RPBE on r2SCAN geometries gives interstitial beryllium (Be_i) diffusion in ditantalum nitride (P-31m) (remark: not checked against measurements) an in-plane migration barrier, (001) plane of 2.24 eV, an upper bound on the migration barrier for three-dimensional diffusion of 3.18 eV and a dissolution energy of Be at the rate-limiting saddle point (reference: bulk beryllium) of 4.43 eV.

RPBE gives diffusion of the pair of substitutional Cl and a vacancy on Al sites in bulk CsCl-type NiAl (remark: not checked against measurements) an Em of 1.85 eV.

DFT-r2SCAN gives platinum diffusion by exchange with a vacancy in ruthenium monosilicide (Pm-3m) (on Ru's site, paired with a vacancy of Ru) (remark: not checked against measurements; an upper bound; activation energies built on it missed their lab check) a barrier to long-range 3D migration of 4.08 eV and a maximum saddle-point energy of the dopant-moving jumps, with the lowest dopant–vacancy pair as zero of 2.90 eV.

PBEsol on r2SCAN geometries predicts that Mo migration by the vacancy mechanism in Ni2Si (Pnma) (on Ni's site, paired with a vacancy of Ni, axes b < a < c) (remark: not checked against measurements; activation energies built on it missed their lab check) has a migration barrier Em (∥ [010]) of 1.84 eV, an upper bound on the migration barrier for three-dimensional diffusion of 2.26 eV and a maximum saddle-point energy of the dopant-moving jumps, with the lowest dopant–vacancy pair as zero of 1.54 eV.

DFT-PBEsol gives diffusion of the pair of substitutional Cu and a vacancy on Al sites along the Σ5 (310)[001] symmetric tilt grain boundary in CsCl-type IrAl (remark: not checked against measurements) a [001] migration barrier of 1.37 eV, a [1-30] migration barrier of 4.58 eV, a lowest-direction migration energy relative to bulk of -1.18 eV and a migration barrier in the easiest direction minus the bulk's, plus the segregation energy of -0.75 eV.

optB86b-vdW on r2SCAN geometries predicts that yttrium diffusion by exchange with a vacancy in tantalum metal (Im-3m) (on Ta's site, paired with a vacancy of Ta) (remark: not checked against measurements) has a barrier to long-range 3D migration of 1.03 eV and a maximum saddle-point energy of the dopant-moving jumps, with the lowest dopant–vacancy pair as zero of 0.19 eV.

RPBE on r2SCAN geometries predicts that beryllium diffusion by exchange with a vacancy in titanium mononitride (Fm-3m) (on N's site, paired with a vacancy of N) (remark: not checked against measurements; activation energies built on it missed their lab check) has a barrier to long-range 3D migration of 2.03 eV and a maximum saddle-point energy of the dopant-moving jumps, with the lowest dopant–vacancy pair as zero of 1.99 eV.

DFT-r2SCAN predicts that interstitial iridium (Ir_i) diffusion in nickel disilicide (Fm-3m) (remark: not checked against measurements) has a barrier to long-range 3D migration of 3.51 eV and a dissolution energy of Ir at the rate-limiting saddle point (reference: bulk iridium) of 3.68 eV.

optB86b-vdW on r2SCAN geometries gives Ti migration by the interstitial mechanism in ZrSi2 (Cmcm) (axes c < a < b) (remark: not checked against measurements) a migration barrier Em (∥ [100]) of 1.90 eV, an in-plane migration barrier, (010) plane of 2.01 eV, an upper bound on the migration barrier for three-dimensional diffusion of 4.25 eV and a dissolution energy of Ti at the rate-limiting saddle point (reference: bulk titanium) of 3.54 eV.

DFT-r2SCAN predicts that germanium diffusion by exchange with a vacancy in Mo-Al compound Mo3Al (Pm-3n) (starting from Ge on Mo's site and a vacancy of Mo, whose lowest pair has Ge moved to Al's site) (remark: not checked against measurements; an upper bound; activation energies built on it missed their lab check) has a barrier to long-range 3D migration of 3.18 eV and a maximum saddle-point energy of the dopant-moving jumps, with the lowest dopant–vacancy pair as zero of 2.04 eV.

optB86b-vdW on r2SCAN geometries predicts that sodium diffusion by exchange with a vacancy in gold (Fm-3m) (on Au's site, paired with a vacancy of Au) (remark: not checked against measurements) has a barrier to long-range 3D migration of 0.51 eV, a maximum saddle-point energy of the dopant-moving jumps, with the lowest dopant–vacancy pair as zero of 0.30 eV and a solute–vacancy binding energy (positive = attractive) of 0.00 eV.

optB86b-vdW on r2SCAN geometries gives W migration by the vacancy mechanism in Pd2Si (P-62m) (on Pd's site, paired with a vacancy of Pd) (remark: not checked against measurements; activation energies built on it missed their lab check) a migration barrier Em (∥ [001]) of 1.56 eV, an upper bound on the migration barrier for three-dimensional diffusion of 2.06 eV and a maximum saddle-point energy of the dopant-moving jumps, with the lowest dopant–vacancy pair as zero of 1.56 eV.

RPBE gives diffusion of the interstitial H along the coincidence interface of Al3Sc(111) with N-terminated TiN(111) (matched at 1:4 surface cells, rotated by 0°, TiN strained by -3.4% and -3.4%) (remark: the same calculation in r2SCAN missed its lab check; an idealized interface) a [10-1] migration barrier of 0.67 eV, a [-12-1] migration barrier of 0.67 eV, a lowest-direction migration energy relative to bulk of 0.53 eV and a migration barrier in the easiest direction minus the bulk's, plus the segregation energy of -0.25 eV.

PBEsol on r2SCAN geometries predicts that lanthanum diffusion by exchange with a vacancy in cobalt disilicide (Fm-3m) (on Si's site, paired with a vacancy of Si) (remark: not checked against measurements; a structure wasn't relaxed in its final electronic state; an upper bound; activation energies built on it missed their lab check) has a barrier to long-range 3D migration of 3.76 eV.

RPBE on r2SCAN geometries predicts that Cr migration by the vacancy mechanism in ZrC (Fm-3m) (on Zr's site, paired with a vacancy of Zr) (remark: not checked against measurements; a lower path may be missing; activation energies built on it missed their lab check) has a barrier to long-range 3D migration of 4.93 eV and a maximum saddle-point energy of the dopant-moving jumps, with the lowest dopant–vacancy pair as zero of 4.77 eV.

RPBE on r2SCAN geometries gives indium diffusion by exchange with a vacancy in molybdenum phosphide (P-6m2) (on P's site, paired with a vacancy of P) (remark: not checked against measurements; activation energies built on it missed their lab check) an in-plane migration barrier, (001) plane of 1.85 eV, an upper bound on the migration barrier for three-dimensional diffusion of 4.08 eV and a maximum saddle-point energy of the dopant-moving jumps, with the lowest dopant–vacancy pair as zero of 1.85 eV.